Calculated properties

Task: estimate the r²SCAN+rVV10 result for chalcopyrite GaSb0.5As0.5 (absolute temperature 300 K).
Answer: third- to second-order force ratio F_3/F_2 in percent at classical thermal displacements 17, four-phonon share of heat-carrying phonon scattering in per cent 10 and percentage contribution of tunneling to thermal conductivity 1

Task: estimate the r2SCAN result for cation-ordered orthorhombic ZnTiN2 (absolute temperature 300 K).
Answer: third- to second-order force ratio F_3/F_2 in percent at classical thermal displacements 16, four-phonon share of heat-carrying phonon scattering in per cent 4 and percentage contribution of tunneling to thermal conductivity 1

Q: What does r2SCAN give for A15 Nb3Si (Pm-3n) (at 300 K)?
A: The third- to second-order force ratio F_3/F_2 in percent at classical thermal displacements is 15, the four-phonon share of heat-carrying phonon scattering in per cent is 7 and the percentage contribution of tunneling to thermal conductivity is 1.

Q: What does r2SCAN give for SrCaTi2Ge2O10 (P21, No. 4) (absolute temperature 600 K)?
A: The third- to second-order force ratio F_3/F_2 in percent at classical thermal displacements is 22, the four-phonon share of heat-carrying phonon scattering in per cent is 14 and the percentage contribution of tunneling to thermal conductivity is 48.

Q: What does r2SCAN give for Mg2Ta2O7 (P-1) (at 600 K)?
A: The third- to second-order force ratio F_3/F_2 in percent at classical thermal displacements is 20, the four-phonon share of heat-carrying phonon scattering in per cent is 16 and the percentage contribution of tunneling to thermal conductivity is 31.

Task: estimate the r2SCAN result for WCo7 (P-6m2, No. 187) (absolute temperature 300 K).
Answer: third- to second-order force ratio F_3/F_2 in percent at classical thermal displacements 15, four-phonon share of heat-carrying phonon scattering in per cent 9 and percentage contribution of tunneling to thermal conductivity 3

Q: What does r²SCAN+rVV10 give for ZnAl2Te2Se2 (P1, No. 1) (absolute temperature 300 K)?
A: The third- to second-order force ratio F_3/F_2 in percent at classical thermal displacements is 18, the four-phonon share of heat-carrying phonon scattering in per cent is 7 and the percentage contribution of tunneling to thermal conductivity is 0.00.

Task: estimate the r²SCAN+U result for alpha-NaMnO2 (C2/m, No. 12) (absolute temperature 600 K).
Answer: third- to second-order force ratio F_3/F_2 in percent at classical thermal displacements 22, four-phonon share of heat-carrying phonon scattering in per cent 25 and percentage contribution of tunneling to thermal conductivity 6

Task: estimate the r2SCAN result for Sr2RuNbO6 (I4/m) (at 600 K).
Answer: third- to second-order force ratio F_3/F_2 in percent at classical thermal displacements 20, four-phonon share of heat-carrying phonon scattering in per cent 23 and percentage contribution of tunneling to thermal conductivity 26

Q: What does r2SCAN give for PdIn6Ga2O8 (Fm-3m, No. 225) (absolute temperature 300 K)?
A: The third- to second-order force ratio F_3/F_2 in percent at classical thermal displacements is 16, the four-phonon share of heat-carrying phonon scattering in per cent is 6 and the percentage contribution of tunneling to thermal conductivity is 4.

Q: What does r2SCAN give for BaEu2ZnO5 (Pnma, No. 62) (absolute temperature 300 K)?
A: The third- to second-order force ratio F_3/F_2 in percent at classical thermal displacements is 16, the four-phonon share of heat-carrying phonon scattering in per cent is 13 and the percentage contribution of tunneling to thermal conductivity is 22.

Q: What does r2SCAN give for BaSbO2Cl (Cmcm, No. 63) (absolute temperature 300 K)?
A: The third- to second-order force ratio F_3/F_2 in percent at classical thermal displacements is 16, the four-phonon share of heat-carrying phonon scattering in per cent is 7 and the percentage contribution of tunneling to thermal conductivity is 4.